| crystal | system | theory | remark | result |
|---|---|---|---|---|
| CH3O* dissociation to CH3* + O* at the (111) surface of iridium | - | rev-vdW-DF2 | - | C-O bond length in the transition state (breaking bond) 1.88 angstrom; abs(ν_imag) at the TS, rigid slab 588 cm^-1; net adsorbate charge at the transition state from Bader analysis -0.47 e; zero-point energy correction to the forward activation energy -0.10 eV |
| MgCl2(10-14) surface | ligand transfer Cl* + HCOOH → HCOO* + HCl, which hands HCOO to a top Mg atom (originally bonded to 5 Cl), 1.56 nm² surface cell | RPBE//r2SCAN+rVV10 | r2SCAN+rVV10 missed its lab check on barriers; a lower path may exist | E(TS) − E(adsorbed state) 0.89 eV; E_TS relative to the separated reactants 0.37 eV; reverse barrier height referenced to the adsorbed products 0.08 eV; largest cumulative energy rise from any state to a later one on the reaction and desorption pathway 0.89 eV |